Calculated properties

r²SCAN gives Si3BN5 (C2/m) a total magnetic moment per atom of 0.00 Bohr magnetons per atom.
r²SCAN gives monoclinic Na₅Co₃O₈ (C2/m, #12) (remark: the magnetic order is undecided) a total magnetic moment per atom of 0.12 Bohr magnetons per atom.
r²SCAN gives hexagonal TaBeB (P6̄m2, #187) a total magnetic moment per atom of 0.00 Bohr magnetons per atom.
r²SCAN predicts that tetragonal Pt₂ZrF₈ (I422, #97) has a total magnetic moment per atom of 0.00 Bohr magnetons per atom.